compound, space group, system, theory, remark, result
reaction Ni(tmeda)Cl2* + Al(N(CH3)2)2* → Ni(tmeda)Cl* + Al(N(CH3)2)2Cl* on Al/Ni-terminated NiAl(110), -, tmeda: tetramethylethylenediamine, r²SCAN+rVV10//rev-vdW-DF2, this method puts whole depositions too far uphill, "reaction energy E_rxn, non-interacting separate adsorbates -1.35 eV"
gas-phase dissociative ionization e⁻ + AlMeEt → AlMe + C2H5⁺ + 2 e⁻, -, -, B2GP-PLYP-D3(BJ)//ωB97X-D3(BJ), not checked against measurements, thermochemical reaction threshold ΔE(0 K) 9.72 eV
H-terminated Ge(111) (one H per surface Ge atom), -, "etch step (*Ge)3GeH + H2(g) → (*Ge)2GeH2 + *GeH (H2 breaking the Ge-Ge back bond), in-plane cell area of 1.25 nm²", HSE06-D3(BJ)//r²SCAN+rVV10 with a ωB97M-V cluster correction, not checked against measurements, energy of adsorption before reaction (negative = favourable) -0.03 eV; product energy relative to the separated reactants 1.00 eV
CH3NCH* → CH3N* + CH* on Al-terminated θ-CuAl2(001), -, -, r²SCAN+rVV10//rev-vdW-DF2, not checked against measurements, "reaction energy E_rxn, non-interacting separate adsorbates -1.34 eV"
monoclinic (P21/c) Hf0.5Zr0.5O2 with Co on 3.12% of the cation sites and compensating vacancies on 1.56% of the O sites, -, "stress-free, one quasi-random Zr16Hf15CoO63 cell", r2SCAN, not checked against measurements, pseudocubic short-axis length 5.138 Å; intermediate pseudo-cubic cell parameter 5.193 Å; longest pseudocubic lattice constant 5.313 Å
amorphous oxide of In and Zn in the atomic ratio 2:1, -, "O atom (bonded to 3 In at 2.08 to 2.14 Å), non-defective cell, melt-quench realization 2", HSE06 on r²SCAN geometries, such values missed their lab check; a learned potential made the glass, ¹⁷O NMR quadrupolar coupling parameter C_Q 4.07 MHz
low-density a-InGaZnO4 (ρ = 5.24 g/cm³), -, "O atom (bonded to 1 In and 2 Ga; 3.83 Å from the defect) at interstitial H (charge +1; as a hydroxyl; nearest metals In at 2.6 Å, Zn at 2.6 Å, Ga at 2.7 Å, In at 2.8 Å and Zn at 2.8 Å)", HSE06 on r²SCAN geometries, such values missed their lab check; a learned potential made the glass, ¹⁷O NMR quadrupolar coupling parameter C_Q 4.84 MHz
La on Ru's site in a stack of amorphous HfO2 between Ru(0001) electrodes, -, "1.0 Å from the electrode's outer plane at interface 1, at a site bonded to 1 Hf + 9 Ru, 10.5×10¹³ per cm²", HSE06, one site in one model; the defect moves or rebonds away from this site; run without spin; only its sign was checked against measurements, electron barrier shift (positive for an increase in effective work function) -0.06 eV
dissociation of adsorbed TiCl2 into TiCl* and Cl* on Al-terminated Al3Ti(110), -, -, harmonic transition-state theory on RPBE//rev-vdW-DF2, -, "lg(k_fwd/s⁻¹) at 200 °C 5.9; lg(k_fwd/s⁻¹) at 300 °C 7.2; lg(k_fwd/s⁻¹) at 400 °C 8.0; log10 of the reverse rate coefficient in s⁻¹ per surface site at 300 °C, for unit coverages of the reacting species 10.4"
the gas-phase ion-pair formation e⁻ + ZrHF3 → ZrF3⁺ + H⁻ + e⁻, -, -, PBE0-D3(BJ)//ωB97X-D3(BJ), not checked against measurements, thermochemical reaction threshold ΔE(0 K) 10.34 eV
amorphous phosphosilicate with a 1:8 phosphorus-to-silicon atom ratio (represented by Si32P4O74), -, one Ne atom, transition-state theory on r²SCAN on r²SCAN+rVV10 geometries, "not checked against measurements; the glass is a bond-switching model; uncertain by an order of magnitude or more; a real film may be far more permeable; in some cells the top is approximate, as no saddle converged", "log10 P (P in mol m⁻¹ s⁻¹ Pa⁻¹, dilute gas, 25 °C, median of 5 cells) -20.5; log10 P (P in mol m⁻¹ s⁻¹ Pa⁻¹, dilute gas, 200 °C, median of 5 cells) -18.0; log10 P (P in mol m⁻¹ s⁻¹ Pa⁻¹, dilute gas, 400 °C, median of 5 cells) -16.8; log10 P (P in mol m⁻¹ s⁻¹ Pa⁻¹, dilute gas, 900 °C, median of 5 cells) -15.4"
the gas-phase reaction SiCl3N(C(CH3)(NCH(CH3)2))(CH(CH3)2) → CH3CH(CH3)NC(CH3)NC(CH3)CH3 + SiHCl3, -, -, ωB97M(2)//PBE0-D3(BJ), not checked against measurements, enthalpy of reaction at 298 K 168.4 kJ mol⁻¹
amorphous oxide with a metal composition of In:Ga:Zn = 4:1:1, -, "Ga atom (neighbours O at 1.82, 1.83 and 1.88 Å; nearest metal Ga at 2.98 Å; 2.65 Å from the defect) with the most spin in its sphere at an O vacancy holding one H (charge 0; as H on metal; the missing O was bonded to 3 In and 1 Ga; nearest metals In at 2.1 Å, In at 2.4 Å, Ga at 2.6 Å, In at 3.0 Å and In at 3.0 Å)", HSE06 on r²SCAN geometries, a learned potential made the glass; this form is never the stable one in HSE06, s-orbital spin population in the atom's PAW sphere 0.096 electrons; p-orbital spin population in the atom's PAW sphere 0.118 electrons; d component of the site-projected spin magnetisation (PAW sphere) 0.009 electrons
"methylated amorphous SiO2 as a model for SiOCH, with 2.8 Si–CH3 nm⁻² and 1.4 OH nm⁻²", -, "reaction O-H* + MoCl5 → O-MoCl4* + HCl, supercell area of 1.45 nm²", HSE06-D3(BJ)//r²SCAN+rVV10, not checked against measurements; one patch of a glass that a learned potential made; the slab may have a lower form, "energy of the adsorbed products relative to the separated reactants -0.86 eV; overall reaction energy, separated reactants to separated products -0.54 eV; energy of desorption of the volatile product 0.33 eV"
the reaction CH2NH2* → CHNH2* + H* on Al-terminated RuAl(100), -, -, rev-vdW-DF2, this method missed its lab check, barrier height from the adsorbed reactant to the transition state 1.67 eV
"monoclinic Hf0.5Zr0.5O2, space group P21/c, doped with gadolinium (6.25% of cation sites) and containing 1.56% compensating oxygen vacancies", -, "cell and ions relaxed to zero stress, single Hf15Zr15Gd2O63 SQS cell", HSE06, -, "mean static relative permittivity at constant strain 18.0; minimum principal value of the static relative permittivity tensor at fixed strain 15.6; ε_2^S (static, ε_1^S ≤ ε_2^S ≤ ε_3^S, principal values) 18.4; greatest principal value of the static relative permittivity tensor at zero strain change 20.0"
interstitial oxygen in amorphous indium gallium oxide (In:Ga = 1:5), -, "where, in charge state 0, a peroxide bond joins an O lying 1.88 Å from Ga and 2.13 Å from In to an O lying 1.96 and 1.98 Å from two Ga atoms", HSE06, "a learned potential made the glass; not checked against measurements, and a related check on crystals missed; the RPA puts such levels lower in energy; one site in one model", (2-/0) charge transition level below the CBM 1.29 eV
zinc-blende GeSi, "F-43m, cubic", "Ru_Si defect, ordered structure, neutral defects at 1 × 10²⁰ cm⁻³, 300 K, RTA", HSE06 (partly with r²SCAN force constants) + T-matrix and Boltzmann transport, "the same calculation in r2SCAN missed its lab check; from a small supercell, whose images affect the defect strongly; the real, disordered material conducts heat much less well", frequency at which the cumulative κ_L reaches 50% of its total 1.4 THz; phonon mean free path ℓ at which the normalised accumulated κ is 50% 750 nm
silicon-I, -, "Ta_i defect, charge +2, spin 3/2, about Td symmetry, nucleus: Ta with 10 Si at 2.49 to 2.79 Å, part of the defect and with the most spin", DD-PBE0 on HSE06 geometries, sensitive to the k-mesh, net unpaired spin inside the atomic Voronoi polyhedron 0.901 electrons
amorphous oxide of In and Ga in the atomic ratio 3:1, -, "O atom (bonded to 2 In and 1 Ga; 3.54 Å from the defect) at an O vacancy (charge +2; the missing O was bonded to 3 In; nearest metals In at 2.3 Å, In at 2.5 Å, In at 2.6 Å, In at 2.6 Å and Ga at 3.5 Å)", r2SCAN, such values missed their lab check; a learned potential made the glass, ¹⁷O NMR quadrupolar coupling parameter C_Q -2.72 MHz; asymmetry parameter η of the electric field gradient tensor 0.85
organosilicate glass (SiCOH) with CH3/Si = 1/3 (Si30C10O55H30 model), -, "reaction Si-CH3 + H2O → Si-OH + CH4 of one molecule with one Si-CH3 bond, minimum from a search over such bonds", r²SCAN+rVV10, "barely checked against measurements; the glass is a bond-switching model; probably about 0.2 eV too low, to judge by coupled cluster on molecules", energy of the transition state with respect to the separated reactants (free molecule and glass) 1.40 eV
"CH3CH2CH2* dissociation to CH3CHCH2* + H* on the (110) face of the γ phase of TiAl, Al-terminated", -, -, r²SCAN+rVV10//rev-vdW-DF2, the same calculation in rev-vdW-DF2 missed its lab check; the slab's lower magnetic state isn't used, barrier height from the adsorbed reactant to the transition state 0.92 eV
gas-phase reaction Mo(NtBu)2(Me-amd)2 + NH3 → Mo(NtBu)2(NH2)(Me-amd) + HMe-amd, -, "Me-amd: N,N'-dimethylacetamidinato", ωB97M(2)//PBE0-D3(BJ), not checked against measurements, enthalpy of reaction at 298 K 55.1 kJ mol⁻¹
W at the (11-21)[1-100] symmetric tilt grain boundary in hcp Ru, -, one solute atom per 0.84 nm², RPBE, the same calculation in r2SCAN missed its lab check, "segregation energy at the most stable site, relative to a substitutional site in bulk Ru (negative = favorable segregation) -0.15 eV"